Computed values

According to GGA-PBEsol, HgTl2PbCl4 (C2/m) has a transverse speed of sound in a polycrystal of 1.045 km/s and an elastic Debye temperature of 112.9 K.

At the PET-MAD-S 1.6 (machine-learned potential) level, Cd2Ge2As3P (C2) shows a transverse speed of sound in a polycrystal of 2.382 km/s and an elastic Debye temperature of 272.5 K.

According to GGA-PBEsol, Ba3MgCd2O6 (C2) has a transverse speed of sound in a polycrystal of 2.071 km/s and an elastic Debye temperature of 263.4 K.

According to GGA-PBEsol, InB3P2As2 (Amm2) has a transverse speed of sound in a polycrystal of 3.457 km/s and an elastic Debye temperature of 455.9 K.

According to GGA-PBEsol, CuAgHgGeS4 (I-4) has a transverse speed of sound in a polycrystal of 1.983 km/s and an elastic Debye temperature of 241.4 K.

According to MACE-MPA-0 (machine-learned potential), MoW2Rh5 (Amm2) has a transverse speed of sound in a polycrystal of 3.197 km/s and an elastic Debye temperature of 434.9 K.

At the PET-MAD-S 1.6 (machine-learned potential) level, K3NaN4Cl2 (Cm) shows a transverse speed of sound in a polycrystal of 2.430 km/s and an elastic Debye temperature of 287.3 K.

At the PET-OMat-S (machine-learned potential) level, Zn3CdSeS2Te (Cm) shows a transverse speed of sound in a polycrystal of 2.142 km/s and an elastic Debye temperature of 244.8 K.

At the PET-OMat-S (machine-learned potential) level, NiRhCu8 (P2/m) shows a transverse speed of sound in a polycrystal of 2.526 km/s and an elastic Debye temperature of 368.9 K.

At the GGA-PBEsol level, Ru2AlGe (P4/mmm) shows a transverse speed of sound in a polycrystal of 3.425 km/s and an elastic Debye temperature of 481.6 K.

According to GGA-PBEsol, BeZnCd2S4 (P-42m) has a transverse speed of sound in a polycrystal of 2.534 km/s and an elastic Debye temperature of 310.2 K.

At the GGA-PBEsol level, TaPt2 (Immm) shows a transverse speed of sound in a polycrystal of 2.448 km/s and an elastic Debye temperature of 326.6 K.